{"formula": "gas-phase reaction Pb(OH) → Pb + OH", "xc": "a collision-limit estimate on CCSD(T)//PBE0-D3(BJ)", "remark": "not checked against measurements; spin-orbit coupling is treated only roughly", "log10 k∞ (s⁻¹), upper bound, 200 °C": -14.7, "log10 k∞ (s⁻¹), upper bound, 300 °C": -9.6, "log10 k∞ (s⁻¹), upper bound, 400 °C": -6.0}